Calculated properties

Task: estimate the WC result for A15 Mo3Ge (Pm-3n).
Answer: density of states within about 0.4 eV of the Fermi energy 0.502 states/eV per atom

Task: estimate the DFT-LDA result for HfPd3 (Pm-3m).
Answer: density of states within about 0.4 eV of the Fermi energy 0.528 states/eV per atom